Simulation summary

Within DFT-PBE, NbP₂Ta (space group P-6m2) is found to have a density of states within about 0.2 eV of the Fermi level of 0.187 states/eV per atom.
Within rev-vdW-DF2, MoNbSSe₃ (space group P3m1) is found to have a density of states within about 0.2 eV of the Fermi level of 0.460 states/eV per atom.
FeMnNiPt (space group Pmmm) (-0.8% biaxial strain in the (001) plane) was studied in MACE-MPA-0 (machine-learned potential), where its energy relative to the unstrained cell equals 0.904 meV/atom and its mean in-plane stress, positive in tension equals -1.392 GPa.
A sheet of WSSe (-1.6% biaxial strain in its plane) was studied in DFT-PBEsol, where its energy relative to the unstrained cell equals 8.512 meV/atom and its mean in-plane stress, positive in tension equals -2.882 N/m.